a free-standing (210) film of 8 cation layers cut from antipolar orthorhombic (Pbca) ZrO2, indexed on a 10.1 × 5.3 × 5.1 Å cell, with 6 H2O taken up on each face per 74 Å² cell | r2SCAN+rVV10 (remark: not checked against measurements) | surface stress f along the 5.08 Å cell axis (f > 0 for tension) -0.18 N/m | surface stress σs perpendicular to the 5.08 Å cell vector (negative if compressive) 0.16 N/m | absolute value of the shear surface stress τxy with x parallel to the 5.08 Å lattice vector 0.00 N/m